First-principles data

## near-interface Ge vacancy in HfO2/Ge(001), 0.5 Å into the Ge from interface 1, the upper (001) face of Ge against HfO2, at a site bonded to 2 Ge + 2 O
HISS results
remark: one site in one model; includes a wider rearrangement of the stack; the same calculation in HSE06 missed its lab check
(0/-1) charge transition level above the Ge VBM: 0.89 eV

## Ge vacancy near the interface of a pseudomorphic Ge layer grown on Si(001), 2.2 Å into the Ge from interface 1, at a site bonded to 4 Ge
HISS results
remark: one site in one model; the same calculation in HSE06 missed its lab check
(0/-1) charge transition level above the Ge VBM: 0.18 eV
(-1/-2) charge transition level above the Ge VBM: 0.52 eV